HgPbS2 in P-4m2 / DFT (r2SCAN) / highest Γ-point phonon frequency of the simulation cell: 261.4 1/cm
V4CrMn in P4/mmm / PET-OMat-S (machine-learned potential) / polycrystalline shear modulus in the Voigt-Reuss-Hill approximation: 58.81 GPa / E_Hill: 161.0 GPa / elastic constant C11: 349.5 GPa / elastic constant C12: 134.5 GPa / elastic constant C13: 135.6 GPa / elastic constant C33: 331.6 GPa
Sn2PbSi in No. 156 / hybrid DFT (HSE06) / elastic constant C33: 101.0 GPa / elastic constant C44: 22.64 GPa / Poisson's ratio νH in the Hill approximation: 0.260 / aggregate compressional wave velocity VP: 3.648 km/s / aggregate shear-wave velocity VS: 2.078 km/s / Debye temperature from elastic constants: 215.9 K
Li2SnI4 in No. 12 / hybrid DFT (HSE06) / computed min. direct gap: 3.240 eV
Cu3VS3Se in No. 160 / DFT-PBEsol / cell volume per atom: 19.3 Å^3/atom
TaWMo2Si8 in No. 47 / DFT-PBEsol / softest optical mode frequency at q = 0 (negative if unstable): 153.8 1/cm / electron-phonon coupling strength λ: 0.210 / electronic MFP λe (T = 300 K): 11.59 nm
RbSrH2F in No. 123, with the lattice vectors of RbCaH2F / DFT-PBEsol (remark: without LO-TO splitting) / highest-frequency Γ mode without LO–TO splitting: 1415 1/cm
LaTe2 in C2/m, +1.5% uniaxial strain along [100] / DFT-PBEsol (remark: doubtful) / relative permittivity εr (electronic contribution, averaged over directions): 14.25 / orientationally averaged refractive index in the long-wavelength limit: 3.775
B-type Sc2O3, uniaxial strain ε = +0.75% along [001] / DFT (r2SCAN) / static relative permittivity: 23.5; vs lab value: unstrained Sc2O3 (phase not stated): static permittivity 14 (single crystal, 298 K, 50 Hz to 50 kHz)
BaCuSi2 in No. 166 / DFT-PBEsol / softest optical mode frequency at q = 0 (negative if unstable): 101.0 1/cm / phonon-induced electrical resistivity parallel to the basal plane at 300 K: 29.10 micro-ohm cm / phonon-induced electrical resistivity in the c direction at 300 K: 55.10 micro-ohm cm / electron-phonon coupling strength λ: 0.546 / electronic MFP λe (T = 300 K): 6.210 nm
TiIrHgAl in No. 216 / PET-MAD-S 1.6 (machine-learned potential) (remark: without LO-TO splitting) / highest-frequency Γ mode without LO–TO splitting: 260 1/cm
CuIn4AlTe8 in No. 111 / HISS+SOC (remark: without LO-TO splitting) / highest-frequency Γ mode without LO–TO splitting: 324 1/cm